Simulation summary

formula  symmetry  case  theory  remark  result
NiAu<sub>4</sub>Zn<sub>3</sub> (110) surface  P4/mmm  11.1 Å film  r²SCAN  -  density of states N(E) averaged over approximately E<sub>F</sub> ± 0.2 eV 0.372 states/eV per atom
YNi4ZnSn2  R-3m  (11-20) surface, 6.3 Å film  GAM  doubtful  density of states N(E) averaged over approximately E<sub>F</sub> ± 0.2 eV 0.635 states/eV per atom
HfTa<sub>2</sub>C<sub>2</sub> (010) surface  Immm  8.6 Å film  LDA  -  density of states N(E) averaged over approximately E<sub>F</sub> ± 0.2 eV 0.369 states/eV per atom
Zr<sub>3</sub>Rh<sub>2</sub>PdAl<sub>3</sub> (10-10) surface  P-62m  18.5 Å film  HSE  -  density of states N(E) averaged over approximately E<sub>F</sub> ± 0.2 eV 0.450 states/eV per atom
In2Sn5  Immm  (100) surface, 8.5 Å film  r²SCAN  doubtful  density of states N(E) averaged over approximately E<sub>F</sub> ± 0.2 eV 0.338 states/eV per atom
YNi<sub>2</sub>SiP (100) surface  I4mm  7.7 Å film  WC  -  density of states N(E) averaged over approximately E<sub>F</sub> ± 0.2 eV 0.631 states/eV per atom
Sn<sub>2</sub>SSe<sub>2</sub>Te (110) surface  Imm2  10.9 Å film  GGA-PBEsol  -  density of states N(E) averaged over approximately E<sub>F</sub> ± 0.2 eV 0.301 states/eV per atom
Hf<sub>2</sub>In<sub>4</sub>Ga (100) surface  P4/mbm  15.0 Å film  r²SCAN  -  density of states N(E) averaged over approximately E<sub>F</sub> ± 0.2 eV 0.632 states/eV per atom
Y<sub>2</sub>Ni<sub>2</sub>Ga  Immm  -  HSE  -  density of states N(E) averaged over approximately E<sub>F</sub> ± 0.2 eV 0.445 states/eV per atom
MgLa3Pt2AuIn2  Amm2  (110) surface, 8.0 Å film  r²SCAN  -  density of states N(E) averaged over approximately E<sub>F</sub> ± 0.2 eV 0.708 states/eV per atom
Ag3Al  P-6m2  (11-20) surface, 4.3 Å film  HSE  doubtful  density of states N(E) averaged over approximately E<sub>F</sub> ± 0.2 eV 0.462 states/eV per atom
YPd<sub>2</sub>Si (100) surface  Pnma  3.6 Å film  GGA-PBEsol  -  density of states N(E) averaged over approximately E<sub>F</sub> ± 0.2 eV 0.719 states/eV per atom
IrBi2  C2/m  -  HSE  -  density of states N(E) averaged over approximately E<sub>F</sub> ± 0.2 eV 0.416 states/eV per atom
FeRhCoGa (110) surface  F-43m  8.2 Å film  r²SCAN  -  density of states N(E) averaged over approximately E<sub>F</sub> ± 0.2 eV 0.422 states/eV per atom; spin polarization ratio near the Fermi energy -7.44 %; highest spin magnetic moment among all atomic sites 3.300 μ_B
W<sub>6</sub>Mo  I4/mmm  -  MS-PBEl  -  density of states N(E) averaged over approximately E<sub>F</sub> ± 0.2 eV 0.484 states/eV per atom
Sc<sub>3</sub>Sb<sub>2</sub>S (11-20) surface  P-3m1  3.9 Å film  HISS  -  density of states N(E) averaged over approximately E<sub>F</sub> ± 0.2 eV 0.437 states/eV per atom